Computed values

Calculations on a vdW stack of 5 MoS2 monolayers ordered AbA/BcB/AbA/BcB/AbA from the bottom up (sites lettered from the bottom, anions in capitals) with optB86b-vdW (remark: not checked against measurements; this method probably binds layers somewhat too strongly) yield a binding energy per interface between layers of 25.23 meV/Å^2.

Calculations on a 5-layer stack of BN in Ab Ca Ac Cb Bc stacking (sites lettered from the bottom, anions in capitals) with optB86b-vdW (remark: not checked against measurements; this method probably binds layers somewhat too strongly) yield a binding energy per interface between layers of 25.45 meV/Å^2.